Simulation summary

Ag2Zn3 in C2/m by r2SCAN => G-modulus 26 GPa, elastic modulus 73 GPa
tetragonal ZrTa2Al4(001) surface in I4/mmm, No. 139 by r2SCAN => specific surface energy 2.30 J/m^2
orthorhombic Li5InSe4 in Pmmn, No. 59 by r2SCAN+rVV10 => enthalpy of formation -1.23 eV per atom
cubic Cs2Sn2O3 in I213, No. 199 by r2SCAN => crystallographic density D_x 4.99 g/cm3, E_hull (compound itself excluded from the hull) 10 meV atom⁻¹, cohesion energy 3.91 eV per atom; vs observed: Cs2Sn2O3 (orthorhombic, Pnma): density = 4.84 g/cm³
tetragonal TiMnGa2 in I4/mmm, No. 139 by r2SCAN => computed VBM–CBM gap 0.00 eV
orthorhombic Ra3Sb4(111) surface in Fdd2, No. 43 by r2SCAN+rVV10 => specific surface energy 0.47 J/m^2
Li2Mn5F12 in P21/c by r2SCAN+U => computed E_g (direct) 3.79 eV
CaMgPt2P2 in P-3m1, (11-1) surface by r2SCAN => E_vac − E_F 3.88 eV